When InAgTe$_{2}$ (R3m, No. 160) ((11-20)-plane biaxial strain: +0.8%) is calculated with PET-MAD-S 1.6 (machine-learned potential), the E$_{strained}$ − E$_{unstrained}$ is 0.730 meV per atom and the average in-plane stress (σ$_{xx}$ + σ$_{yy}$)/2 (tensile > 0) is 0.405 GPa. When Fe$_{3}$InO$_{6}$ (R3, No. 146) ((0001)-plane biaxial strain: +1.5%) is calculated with DFT (PBEsol) (remark: doubtful), the E$_{strained}$ − E$_{unstrained}$ is 4.322 meV per atom.